First-principles data

When B substituting for N (site 2 of 2) in Hf4CN3 (I4/mmm) (16.7% B) is calculated with r2SCAN, the density of states within about 0.4 eV of the Fermi energy is 0.212 states/eV per atom.
When a (010)-oriented ordered Hf0.5Ti0.5Si surface (Pmc21) (t_film = 10.2 Å) is calculated with PBEsol, the density of states within about 0.2 eV of the Fermi energy is 0.688 states/eV per atom.